DFT results

At the PET-OMAD-S (machine-learned potential) level, ordered CdSe0.5Te0.5 (C222) (P-4m2 ordered phase) shows an energy relative to the ordered C222 structure of 4.543 meV/atom.